At the DFT-PBEsol level, Te2SiO6 (space group P21/c) shows a hole mass (harmonic mean over directions) of 1.681 m_e. At the PBE+D3 level, rhombohedral ordered Al0.5Ga1.5O3 (space group R3, #146) (biaxial ε_∥ = -1%, (0001) plane) shows a hole mass (harmonic mean over directions) of 1.439 m_e, an energy relative to the unstrained cell of 2.896 meV/atom and a mean in-plane stress, positive in tension of -4.861 GPa. According to DFT-PBEsol, monoclinic ZrO2 (space group P21/c, #14) (biaxial ε_∥ = -3%, (001) plane) (remark: doubtful) has a hole mass (harmonic mean over directions) of 0.940 m_e. At the mBJ level, KScAg4O4 (space group I-4m2) (at 10 GPa) shows a hole mass (harmonic mean over directions) of 1.762 m_e. According to PBE+rVV10L, monoclinic MgInS2I (space group P2/m, #10) has a hole mass (harmonic mean over directions) of 0.489 m_e. At the GLLB-SC level, trigonal ZnSiN2 (space group P3m1, #156) shows a hole mass (harmonic mean over directions) of 0.505 m_e. At the DFT-PBE level, HfTiSe4 (space group P21/m) (remark: doubtful) shows a hole mass (harmonic mean over directions) of 0.289 m_e. According to PBE+D3(BJ), hexagonal AlBNAs (space group P-6m2, #187) ((0001)-plane biaxial strain: +1%, cell clamped out of plane) has a hole mass (harmonic mean over directions) of 1.035 m_e, an energy relative to the unstrained cell of 4.933 meV/atom and a mean in-plane stress, positive in tension of 5.151 GPa. At the DFT-PBE level, monoclinic ordered In0.5Ga0.25Al0.25N (space group Cm, #8) (+0.75% uniaxial strain parallel to [100]) shows a hole mass (harmonic mean over directions) of 0.282 m_e, an energy relative to the unstrained cell of 0.439 meV/atom and a uniaxial stress, positive in tension of 1.483 GPa. At the DFT-PBE level, cubic Ag3NbS4 (space group P-43m, #215) shows a hole mass (harmonic mean over directions) of 0.822 m_e, a shear modulus (Hill average) of 12.63 GPa, a Young's modulus (Hill average) of 32.95 GPa, an elastic constant C11 of 58.27 GPa and an elastic constant C12 of 12.90 GPa. According to DFT-PBE, trigonal ordered ZnSe0.5Te0.5 (space group P3m1, #156) has a hole mass (harmonic mean over directions) of 0.204 m_e, a shear modulus (Hill average) of 23.90 GPa, a Young's modulus (Hill average) of 61.75 GPa, an energy relative to the R3m structure of 5.48 meV/atom and a Poisson's ratio (Hill average) of 0.292. According to DFT-PBEsol, ZnCdSeTe (space group Pmm2) (+2% uniaxial strain along [010], other dimensions held) has a hole mass (harmonic mean over directions) of 0.141 m_e, an energy relative to the unstrained cell of 2.615 meV/atom and a uniaxial stress, positive in tension of 1.607 GPa. According to rVV10, orthorhombic Ga2B2N3As (space group Pmm2, #25) (pressurized to 3 GPa) has a hole mass (harmonic mean over directions) of 1.180 m_e. According to WC, MgZnSeTe (space group Pmm2) (+1.5% biaxial strain in the (001) plane, other dimensions held) has a hole mass (harmonic mean over directions) of 0.311 m_e, an energy relative to the unstrained cell of 3.753 meV/atom and a mean in-plane stress, positive in tension of 1.369 GPa. At the DFT-PBE level, MgO (space group Fm-3m) shows a hole mass (harmonic mean over directions) of 0.849 m_e. According to DFT-PBE, monoclinic SnPbTeSe (space group Cm, #8) (remark: doubtful) has a hole mass (harmonic mean over directions) of 0.118 m_e. At the DFT-PBE level, orthorhombic Sn2CO6 (space group C222, #21) (remark: doubtful) shows a hole mass (harmonic mean over directions) of 5.139 m_e. At the DFT-PBEsol level, monoclinic ordered Mg0.375Zn0.625S0.5Se0.5 (space group Pm, #6) shows a hole mass (harmonic mean over directions) of 0.389 m_e. At the PBE+D3(BJ) level, Al3As2Sb (space group I-4m2) (+1.5% uniaxial strain along [001], other dimensions held) shows a hole mass (harmonic mean over directions) of 0.205 m_e. At the DFT-r2SCAN level, monoclinic Al2TaVO8 (space group P2, #3) (remark: doubtful) shows a hole mass (harmonic mean over directions) of 1.273 m_e. According to DFT-PBE, rhombohedral ordered LiTa0.5Nb0.5O3 (space group R-3, #148) has a hole mass (harmonic mean over directions) of 1.721 m_e. According to DFT-PBEsol, In2GaAl3N6 (space group Cm) (-1.5% biaxial strain in the (001) plane) has a hole mass (harmonic mean over directions) of 1.222 m_e, an energy relative to the unstrained cell of 5.521 meV/atom and a mean in-plane stress, positive in tension of -4.816 GPa. At the DFT-PBEsol level, Pb2ZrHfO6 (space group P4/mmm) (remark: doubtful) shows a hole mass (harmonic mean over directions) of 0.463 m_e. At the revPBE level, Pb2TiSnO6 (space group Pmm2) (+1.5% biaxial strain in the (100) plane, other dimensions held) (remark: doubtful) shows a hole mass (harmonic mean over directions) of 0.698 m_e.